Computed values

1. BaPd2Cu3 in P6/mmm: SG4 calculated band gap 0.00 eV